Computed values

CdSc2CSn [P4/mmm]
functional: hybrid DFT (HSE06)
density of electronic states g(E) within roughly 0.2 eV on either side of the Fermi level: 0.162 states/eV per atom

CaPdSi2Ge [I4mm], on the lattice of CaPdGa2Ge
functional: optB88-vdW
density of electronic states g(E) within roughly 0.2 eV on either side of the Fermi level: 0.231 states/eV per atom

ZrCuSiP [P4/nmm]
functional: GAM
density of electronic states g(E) within roughly 0.2 eV on either side of the Fermi level: 0.167 states/eV per atom

Ta5Mn3 [P4/mmm], +2.25% uniaxial strain along [001]
functional: DFT (PBEsol)
density of electronic states g(E) within roughly 0.2 eV on either side of the Fermi level: 0.385 states/eV per atom
energy difference ΔE with respect to the unstrained lattice: 6.382 meV atom⁻¹
uniaxial stress (tension positive): 6.182 GPa

LaAlC [Cmcm]
functional: DFT (PBEsol)
density of electronic states g(E) within roughly 0.2 eV on either side of the Fermi level: 0.200 states/eV per atom

Sc2Ru4GaTl [P4/mmm]
functional: vdW-DF2
density of electronic states g(E) within roughly 0.2 eV on either side of the Fermi level: 1.302 states/eV per atom

Rh4PdSi2 [R-3m]
functional: AM05
density of electronic states g(E) within roughly 0.2 eV on either side of the Fermi level: 0.620 states/eV per atom

1T-NbS2, -1% uniaxial strain along [0001]
functional: r2SCAN+rVV10
density of electronic states g(E) within roughly 0.2 eV on either side of the Fermi level: 0.598 states/eV per atom
average Fermi velocity: 4.560 10⁵ m/s

Zr5Mo2 [I4/mmm]
functional: HSE03
density of electronic states g(E) within roughly 0.2 eV on either side of the Fermi level: 0.998 states/eV per atom

Ag2VCl5Br [I4mm]
functional: vdW-DF2
density of electronic states g(E) within roughly 0.2 eV on either side of the Fermi level: 0.564 states/eV per atom
spin polarization around the Fermi energy: 83.15 %
highest spin magnetic moment among all atomic sites: 1.378 Bohr magnetons

Sc3As2Se [P-3m1], +1.5% uniaxial strain along [11-20]
functional: DFT (r2SCAN)
density of electronic states g(E) within roughly 0.2 eV on either side of the Fermi level: 0.286 states/eV per atom
energy difference ΔE with respect to the unstrained lattice: 1.864 meV atom⁻¹
uniaxial stress (tension positive): 2.022 GPa

FeNiF6 [R-3], at 8 GPa
functional: DFT (r2SCAN)
density of electronic states g(E) within roughly 0.2 eV on either side of the Fermi level: 0.237 states/eV per atom
spin polarization around the Fermi energy: 100 %
highest spin magnetic moment among all atomic sites: 3.973 Bohr magnetons